DFT results

harmonic transition-state theory on rev-vdW-DF2 gives the bond scission of adsorbed CHC that gives C2* and H* on rhodium (100) (remark: this method missed its lab check on barriers) a log10 of the forward rate constant in s⁻¹ (200 °C) of -1.5, a log10 of the forward rate constant in s⁻¹ (300 °C) of 1.1, a log10 of the forward rate constant in s⁻¹ (400 °C) of 2.9 and a log10 of the backward rate constant in s⁻¹ (300 °C, per site at unit coverages) of 6.9.
harmonic transition-state theory on RPBE//rev-vdW-DF2 predicts that the dissociation of adsorbed Ni(CH2CHCH2) into adsorbed Ni and adsorbed CH2CHCH2 on the Al-terminated NiAl(100) surface has a log10 of the forward rate constant in s⁻¹ (200 °C) of 4.9, a log10 of the forward rate constant in s⁻¹ (300 °C) of 6.3, a log10 of the forward rate constant in s⁻¹ (400 °C) of 7.3 and a log10 of the backward rate constant in s⁻¹ (300 °C, per site at unit coverages) of 5.2.
harmonic transition-state theory on rev-vdW-DF2 predicts that the reaction Mo((CH3)3CN)2(N(CH3)2)2* → Mo((CH3)3CN)(N(CH3)2)2* + (CH3)3CN* on Mo(321) precovered with 16.2 B per nm² (1.67 nm² cell) (remark: this method missed its lab check on clean surfaces' barriers; an adsorbed state may be short-lived; the barrier may be far too high, as the path may not begin at the reactant's lowest pose; the surface itself rearranges; only an estimate, as no saddle converged; may be too fast, as any rise to the separated fragments isn't counted) has a log10 of the forward rate constant in s⁻¹ (200 °C) of 4.3, a log10 of the forward rate constant in s⁻¹ (300 °C) of 5.7 and a log10 of the forward rate constant in s⁻¹ (400 °C) of 6.7.
harmonic transition-state theory on r²SCAN+rVV10//rev-vdW-DF2 predicts that I loss from cyclic CH(SiI3)CHCHCHCH* to cyclic CH(SiI2)CHCHCHCH* and adsorbed I on Si-terminated Mo5Si3(110) (remark: the same calculation in rev-vdW-DF2 missed its lab check on barriers; an earlier saddle may be higher) has a log10 of the forward rate constant in s⁻¹ (200 °C) of 7.6, a log10 of the forward rate constant in s⁻¹ (300 °C) of 8.6, a log10 of the forward rate constant in s⁻¹ (400 °C) of 9.3, a log10 of the backward rate constant in s⁻¹ (300 °C, per site at unit coverages) of -7.6 and a log10 of the reaction probability per collision from the gas (300 °C) of 0.0.
harmonic transition-state theory on RPBE//rev-vdW-DF2 predicts that the reaction CO2* → CO* + O* on Ir(211) precovered with 9.1 CO per nm² (1.09 nm² cell) (remark: the reactant is unbound in this method, so this means little) has a log10 of the forward rate constant in s⁻¹ (200 °C) of -8.9, a log10 of the forward rate constant in s⁻¹ (300 °C) of -5.5 and a log10 of the forward rate constant in s⁻¹ (400 °C) of -3.1.
harmonic transition-state theory on r²SCAN+rVV10//rev-vdW-DF2 predicts that the reaction HfCpN* + H* → HfN* + CpH* on Hf/N-terminated HfN(100) (remark: the same calculation in rev-vdW-DF2 missed its lab check on barriers; the saddle is only one stage's, and another may be higher; DFT didn't follow the whole path) has a log10 of the forward rate constant in s⁻¹ (200 °C, per site at unit coverages) of -11.8, a log10 of the forward rate constant in s⁻¹ (300 °C, per site at unit coverages) of -7.6, a log10 of the forward rate constant in s⁻¹ (400 °C, per site at unit coverages) of -4.6 and a log10 of the backward rate constant in s⁻¹ (300 °C, per site at unit coverages) of 4.6.
harmonic transition-state theory on r²SCAN+rVV10//rev-vdW-DF2 gives the reaction H2* → 2 H* on Al-terminated Al3Ta(110) precovered with 10.0 C per nm² (1.4 nm² cell) (remark: the same calculation in rev-vdW-DF2 missed its lab check on clean surfaces' barriers; the surface itself rearranges; the layer rearranges into a lower form than its reference; counts from the reactant's rearranged layer; may include a further rebuilding of the surface; a lower path may have been missed) a log10 of the forward rate constant in s⁻¹ (200 °C) of 6.7, a log10 of the forward rate constant in s⁻¹ (300 °C) of 7.2 and a log10 of the forward rate constant in s⁻¹ (400 °C) of 7.5.
harmonic transition-state theory on optB88-vdW//rev-vdW-DF2 predicts that AlH2(CH3O)(ads) → AlH(CH3O)(ads) + H(ads) on Al-terminated D023-ZrAl3(110) (remark: the same calculation in rev-vdW-DF2 missed its lab check on barriers) has a log10 of the forward rate constant in s⁻¹ (200 °C) of 10.9, a log10 of the forward rate constant in s⁻¹ (300 °C) of 11.4, a log10 of the forward rate constant in s⁻¹ (400 °C) of 11.7, a log10 of the backward rate constant in s⁻¹ (300 °C, per site at unit coverages) of 12.1 and a log10 of the reaction probability per collision from the gas (300 °C) of 0.0.
harmonic transition-state theory on RPBE//rev-vdW-DF2 gives the reaction CCO* → C2* + O* on Al/Cu-terminated η2-CuAl(001) (axes b < c < a) (remark: the surface itself rearranges) a log10 of the forward rate constant in s⁻¹ (200 °C) of 0.6, a log10 of the forward rate constant in s⁻¹ (300 °C) of 2.7, a log10 of the forward rate constant in s⁻¹ (400 °C) of 4.1 and a log10 of the backward rate constant in s⁻¹ (300 °C, per site at unit coverages) of 0.5.
harmonic transition-state theory on r²SCAN+rVV10//rev-vdW-DF2 gives the reaction Ru(Me-amd)2(CO)2* → Ru(Me-amd)(CO)2* + Me-amd* on Al-terminated RuAl(100) precovered with 1.9 Me-amd per nm² (1.61 nm² cell, Me-amd: N,N'-dimethylacetamidinate) (remark: the same calculation in rev-vdW-DF2 missed its lab check on clean surfaces' barriers; DFT didn't follow the whole path; may be too fast, as any rise to the separated fragments isn't counted) a log10 of the forward rate constant in s⁻¹ (200 °C) of 5.4, a log10 of the forward rate constant in s⁻¹ (300 °C) of 6.7 and a log10 of the forward rate constant in s⁻¹ (400 °C) of 7.6.
harmonic transition-state theory on optB88-vdW//rev-vdW-DF2 predicts that the reaction SiHCH3* → CH3* + SiH* on Si-terminated HfSi(210) (axes b < c < a) (remark: the same calculation in rev-vdW-DF2 missed its lab check on barriers) has a log10 of the forward rate constant in s⁻¹ (200 °C) of 2.3, a log10 of the forward rate constant in s⁻¹ (300 °C) of 4.2, a log10 of the forward rate constant in s⁻¹ (400 °C) of 5.5 and a log10 of the backward rate constant in s⁻¹ (300 °C, per site at unit coverages) of 11.8.
harmonic transition-state theory on rev-vdW-DF2 gives dissociation of adsorbed cyclo[CH2CH2CH2CH2CH2] into cyclo[CH2CH2CH2CH2CH]* and H* on Co/Si-terminated CoSi2(110) (remark: this method missed its lab check on barriers) a log10 of the forward rate constant in s⁻¹ (200 °C) of 2.8, a log10 of the forward rate constant in s⁻¹ (300 °C) of 4.4, a log10 of the forward rate constant in s⁻¹ (400 °C) of 5.6, a log10 of the backward rate constant in s⁻¹ (300 °C, per site at unit coverages) of 5.8 and a log10 of the reaction probability per collision from the gas (300 °C) of -7.1.
harmonic transition-state theory on RPBE//rev-vdW-DF2 predicts that I2* → 2 I* on nickel/silicon-terminated NiSi(111) precovered with 13.0 oxygen atoms per square nanometre (1.16 nm² cell) (remark: the surface itself rearranges; the layer rearranges into a lower form than its reference; an adsorbed state may be short-lived; the layer has a lower arrangement that the search missed; counts from the reactant's rearranged layer; the top may be too high, as its layer is in a higher form than the reactant's; may include a further rebuilding of the surface; only an estimate, as no saddle converged) has a log10 of the forward rate constant in s⁻¹ (200 °C) of 4.3, a log10 of the forward rate constant in s⁻¹ (300 °C) of 5.7 and a log10 of the forward rate constant in s⁻¹ (400 °C) of 6.7.
harmonic transition-state theory on RPBE//rev-vdW-DF2 gives SiH3CH3* → SiH2CH3* + H* on Si/Ti-terminated Ti5Si3(0001) (remark: the program warned about an electronic state; it probably has a faster way to split) a log10 of the forward rate constant in s⁻¹ (200 °C) of 8.2, a log10 of the forward rate constant in s⁻¹ (300 °C) of 9.1, a log10 of the forward rate constant in s⁻¹ (400 °C) of 9.7, a log10 of the backward rate constant in s⁻¹ (300 °C, per site at unit coverages) of 1.5 and a log10 of the reaction probability per collision from the gas (300 °C) of 0.0.
harmonic transition-state theory on r²SCAN+rVV10//rev-vdW-DF2 gives the reaction Cu(dmap)2* → Cu(dmap)* + dmap* on Al-terminated θ-CuAl2(001) precovered with 5.5 C2H5 per nm² (1.83 nm² cell, dmap: 1-dimethylamino-2-propoxide) (remark: the same calculation in rev-vdW-DF2 missed its lab check on clean surfaces' barriers; the surface itself rearranges; the layer rearranges into a higher form than its reference, and a lower one may exist; an adsorbed state may be short-lived; it may split as it lands; may be too fast, as any rise to the separated fragments isn't counted) a log10 of the forward rate constant in s⁻¹ (200 °C) of 3.4, a log10 of the forward rate constant in s⁻¹ (300 °C) of 5.0 and a log10 of the forward rate constant in s⁻¹ (400 °C) of 6.0.
harmonic transition-state theory on RPBE//rev-vdW-DF2 predicts that the reaction Ru(cymene)(tmm)* → Ru(cyclo[C(CH(CH3)2)CHCHC(CH2)CHCH])(tmm)* + H* on Ru(0001) precovered with 5.0 O per nm² (1.59 nm² cell, cymene: p-cymene, tmm: trimethylenemethane) (remark: may be too fast, as any rise to the separated fragments isn't counted; the reactant is unbound in this method, so this means little) has a log10 of the forward rate constant in s⁻¹ (200 °C) of 8.3, a log10 of the forward rate constant in s⁻¹ (300 °C) of 9.2 and a log10 of the forward rate constant in s⁻¹ (400 °C) of 9.8.